gaseous Y(NH2)(OiPr)2⁺, doublet, cation of: amidodiisopropoxoyttrium; ωB97X-D3(BJ); Hirshfeld charge on the Y atom 1.07 e; Hirshfeld charge on the amido ligand 0.30 e; Hirshfeld charge on each isopropoxo ligand -0.18 e; Hirshfeld spin population on the Y atom 0.04; Hirshfeld spin population on the amido ligand 0.95; Hirshfeld spin population on each isopropoxo ligand 0.01